First-principles data

Within PET-MAD-S 1.6 (machine-learned potential), ZnCd₂F₆ [P3̄m1] is found to have a shear modulus (Hill average) of 26.89 GPa, a Young's modulus (Hill average) of 74.93 GPa, an elastic constant C11 of 137.1 GPa, an elastic constant C12 of 97.95 GPa, an elastic constant C13 of 101.0 GPa and an elastic constant C33 of 201.6 GPa.

Al₄PtIr₂ [R3̄m] was studied in r²SCAN+rVV10+SOC, where its formation energy equals -0.93 eV/atom.

AlZnAsS [R3m] was studied in MGGAC, where its electron effective mass equals 0.24 m_e.

Zr₂S [P6₃/mmc] (-0.75% strain applied along the [0001] axis) was studied in PBEsol, where its lowest optical phonon at the zone centre (negative if imaginary) equals 78.77 cm⁻¹.

LiRh₂Zr [P4/mmm] was studied in HSE06, where its density of states within about 0.2 eV of the Fermi level equals 0.354 states/eV per atom and its mean Fermi velocity equals 6.466 10⁵ m/s.

Sn₆STe₅ [P3̄m1] (under 2 GPa) was studied in SG4, where its volume equals 28.2 Å³/atom.

Within r²SCAN+rVV10, Ga₃SeS₂ [P1̄] (remark: doubtful: it includes the strain energy of another functional's geometry) is found to have a formation energy of -0.76 eV/atom.

Within PBEsol, MgPb2SnTe4 [C2/m] is found to have a density of 7.159 g/cm³, a mean distance to the nearest neighbour of 3.066 Å, a lattice constant a of 14.79 Å, a lattice constant b of 4.439 Å, a lattice constant c of 7.657 Å and a β of the conventional cell of 99.76 °.